* PbO (space group Pmn21), sheet, 4 layers: PBE+D3(BJ) (remark: doubtful) mh* (harmonic average over directions) 2.526 m₀
* Tl6Sb5Bi (space group P-4m2), Ti substituting for Tl (site 2 of 3), 1 in 12: GGA-PBE DOS near EF (about ±0.4 eV) 0.309 states/eV per atom
* SrIr2 (space group Fd-3m), Ni substituting for Ir, 1 in 16: GGA-PBEsol (remark: doubtful: it includes the strain energy of another functional's geometry) substitutional energy 0.10 eV
* wolframite nickel tungstate, (001) surface, 9.9 Å film: SevenNet-l3i5 (machine-learned potential) surface energy per unit area 1.12 J m-2
* defect chalcopyrite cadmium gallium selenide, Au_Cd center, 1 in 5: GGA-PBEsol (remark: doubtful) M_tot per cell 0.343 Bohr magnetons, highest spin moment of any atom 0.069 Bohr magnetons
* tetragonal ScCu2 (space group I4/mmm, no. 139), Pt_Cu center, 1 in 18: revPBE DOS near EF (about ±0.4 eV) 0.411 states/eV per atom
* orthorhombic In3PAs2 (space group Imm2, no. 44), (010) surface, 19.0 Å film: LDA ionisation energy 5.06 eV
* Ti2NbN3 (space group Immm), (001) surface, 4.5 Å film: GGA-PBEsol mean nearest-neighbor separation 2.067 angstrom, separation of the film's two opposite outermost atomic planes 3.022 angstrom, minimum interatomic distance 2.003 angstrom
* wurtzite BeO (space group P63mc), (11-20) surface, 10.8 Å film: GGA-PBE ionisation energy 7.79 eV
* orthorhombic TaNbAsP (space group Imm2, no. 44), (010) surface, 5.2 Å film: rev-vdW-DF2 DOS near EF (about ±0.2 eV) 0.971 states/eV per atom
* FeNiCl4 (space group C2/m), sheet, 1 layer: LDA work function Φ 5.92 eV
* TaNbCN (space group P3m1), Se substituting for N, 25% Se: r²SCAN a 3.067 angstrom, c-axis lattice parameter 5.923 angstrom, mean dopant–neighbour distance over the 6 closest atoms 2.444 angstrom, change in average atomic volume 8.024 %